First-principles data

Q: What does r²SCANh give for KGe<sub>3</sub>As<sub>3</sub> (Pnma, #62)?
A: The theoretical band-gap energy is 1.74 eV.

Q: What does HSE06 give for La<sub>2</sub>Mn<sub>2</sub>O<sub>3</sub>S<sub>2</sub> (I4/mmm, #139)?
A: The theoretical band-gap energy is 2.54 eV.

Task: estimate the HSE06 result for V25O32 (C2).
Answer: theoretical band-gap energy 0.90 eV

Q: What does QSGW give for HgCdSeS (R3m, #160)?
A: The theoretical band-gap energy is 1.15 eV.

Q: What does HSE06 give for Mg<sub>4</sub>TiN<sub>4</sub> (P-1, #2)?
A: The theoretical band-gap energy is 2.78 eV.

Q: What does HSE06 give for In<sub>2</sub>AlP<sub>3</sub> (I-4m2, #119)?
A: The theoretical band-gap energy is 2.10 eV.

Q: What does HSE06 give for chalcopyrite CuBSe<sub>2</sub> (I-42d, #122)?
A: The theoretical band-gap energy is 2.39 eV.

Q: What does r2SCAN give for Ag<sub>3</sub>Ni<sub>4</sub>ScO<sub>12</sub> (Im-3, #204)?
A: The theoretical band-gap energy is 0.00 eV.

Task: estimate the HSE06 result for BaSnTeO<sub>6</sub> (P312, #149).
Answer: theoretical band-gap energy 4.58 eV

Task: estimate the G0W0 with spin-orbit coupling result for chalcopyrite BeSnP<sub>2</sub>.
Answer: theoretical band-gap energy 1.79 eV

Task: estimate the HSE06 result for NaCaP3O9 (P-1).
Answer: theoretical band-gap energy 7.60 eV

Task: estimate the HSE06 result for Ga<sub>2</sub>Te<sub>2</sub>S (Imm2, #44).
Answer: theoretical band-gap energy 2.24 eV